Relaxed structures from a DFT study of Mg substituting for Al at the Σ3 (112)[1-10] symmetric tilt grain boundary in CsCl-type IrAl

They can include metastable forms and reference structures, such as a clean host or a free molecule. Learned potentials proposed many of the starting structures, and made any amorphous part.

A slab (Al79Ir80Mg), relaxed in r2SCAN with the first 24 atoms held:
160
Lattice="8.4672 5.1851 0 -8.4672 5.1851 0 0 0 36.31" pbc="T T F"
Al -0.002 0.932 17.431
Ir -4.236 3.514 17.407
Ir -0.002 3.514 17.407
Ir 4.231 3.514 17.407
Al -4.236 6.117 17.431
Al -0.002 6.117 17.431
Al 4.231 6.117 17.431
Ir -0.002 8.699 17.407
Ir -2.119 1.817 18.763
Ir 2.114 1.817 18.763
Al -6.353 4.407 18.77
Al -2.119 4.407 18.77
Al 2.114 4.407 18.77
Al 6.348 4.407 18.77
Ir -2.119 7.002 18.763
Ir 2.114 7.002 18.763
Al -0.002 0.924 20.101
Ir -4.236 3.503 20.126
Ir -0.002 3.503 20.126
Ir 4.231 3.503 20.126
Al -4.236 6.109 20.101
Al -0.002 6.109 20.101
Al 4.231 6.109 20.101
Ir -0.002 8.688 20.126
Al -6.35 5.966 6.5
Al -2.117 5.966 6.5
Al 2.117 5.966 6.5
Al 6.35 5.966 6.5
Ir -2.118 3.37 6.653
Ir 2.115 3.37 6.653
Ir -2.118 8.555 6.652
Ir 2.115 8.555 6.653
Al -4.236 4.299 7.506
Al -0.003 4.299 7.506
Al 4.231 4.299 7.506
Al -0.003 9.484 7.506
Ir 0 1.658 7.676
Ir -4.234 6.843 7.676
Ir 0 6.843 7.676
Ir 4.233 6.843 7.676
Al -2.12 2.575 8.923
Al 2.113 2.575 8.923
Al -2.12 7.76 8.923
Al 2.114 7.76 8.923
Ir -6.355 5.171 8.963
Ir -2.121 5.171 8.963
Ir 2.113 5.171 8.963
Ir 6.346 5.171 8.963
Al -0.004 0.876 10.071
Al -4.238 6.061 10.071
Al -0.004 6.061 10.071
Al 4.23 6.061 10.071
Ir -4.238 3.475 10.155
Ir -0.005 3.475 10.155
Ir 4.229 3.475 10.155
Ir -0.005 8.66 10.155
Al -6.354 4.333 11.349
Al -2.12 4.333 11.349
Al 2.113 4.333 11.349
Al 6.347 4.333 11.349
Ir -2.121 1.738 11.372
Ir 2.112 1.738 11.372
Ir -2.121 6.923 11.372
Ir 2.112 6.923 11.372
Ir -0.004 0.031 12.587
Al -4.237 2.62 12.553
Al -0.004 2.62 12.553
Al 4.23 2.62 12.553
Ir -4.238 5.216 12.587
Ir -0.005 5.216 12.587
Ir 4.229 5.216 12.587
Al -0.004 7.805 12.553
Ir -2.121 3.487 13.798
Ir 2.113 3.487 13.798
Al -6.354 6.077 13.803
Al -2.12 6.077 13.803
Al 2.113 6.077 13.802
Al 6.347 6.077 13.803
Ir -2.121 8.672 13.798
Ir 2.113 8.672 13.798
Ir -0.004 1.771 14.999
Al -4.237 4.363 15.018
Al -0.003 4.363 15.018
Al 4.23 4.363 15.018
Ir -4.237 6.956 14.999
Ir -0.003 6.956 14.999
Ir 4.23 6.956 14.999
Al -0.003 9.548 15.018
Ir -6.353 5.231 16.248
Ir -2.12 5.231 16.248
Ir 2.114 5.231 16.248
Ir 6.347 5.231 16.248
Al -2.12 2.633 16.272
Al 2.114 2.633 16.271
Al -2.119 7.818 16.272
Al 2.114 7.818 16.271
Al -2.119 2.627 21.27
Al 2.114 2.626 21.268
Ir -6.353 5.227 21.277
Ir -2.12 5.227 21.28
Ir 2.114 5.227 21.277
Ir 6.348 5.229 21.276
Al -2.12 7.812 21.271
Al 2.114 7.811 21.269
Ir -0.004 1.755 22.532
Al -4.237 4.351 22.514
Al -0.003 4.351 22.514
Al 4.232 4.35 22.512
Ir -4.237 6.939 22.533
Ir -0.004 6.939 22.533
Ir 4.23 6.94 22.532
Al -0.005 9.536 22.512
Ir -2.121 3.486 23.725
Ir 2.114 3.487 23.721
Al -6.355 6.068 23.745
Al -2.12 6.071 23.749
Al 2.114 6.068 23.745
Al 6.347 6.069 23.749
Ir -2.122 8.675 23.722
Ir 2.111 8.672 23.721
Ir -4.241 5.188 24.945
Ir -0.002 5.187 24.945
Ir 4.232 5.188 24.941
Ir 8.46 5.188 24.941
Al -4.238 2.6 24.966
Al -0.002 2.6 24.966
Al 4.231 2.6 24.968
Al -0.005 7.785 24.968
Ir -2.121 6.919 26.139
Ir -2.121 1.743 26.155
Ir 2.112 1.738 26.152
Al -6.354 4.328 26.233
Al -2.121 4.333 26.241
Al 2.112 4.328 26.233
Ir 2.114 6.923 26.152
Al 6.347 4.32 26.265
Ir -4.235 3.442 27.348
Ir -0.007 3.441 27.348
Ir 4.215 3.442 27.349
Ir 0.011 8.627 27.349
Al -0.004 0.841 27.384
Al -4.212 6.04 27.407
Al -0.027 6.04 27.406
Al 4.231 6.026 27.385
Ir -6.354 5.115 28.626
Ir 2.119 5.115 28.627
Ir 6.35 5.176 28.642
Ir -2.116 5.082 28.654
Al -2.12 2.565 28.818
Al 2.094 2.586 28.751
Al 2.133 7.771 28.753
Mg -2.12 7.744 28.875
Ir 0.019 1.639 29.662
Ir -4.354 6.777 29.695
Ir 0.116 6.775 29.695
Ir 4.211 6.824 29.662
Al -4.242 4.218 29.829
Al 0.009 4.218 29.829
Al 4.21 4.232 29.802
Al 0.023 9.417 29.8
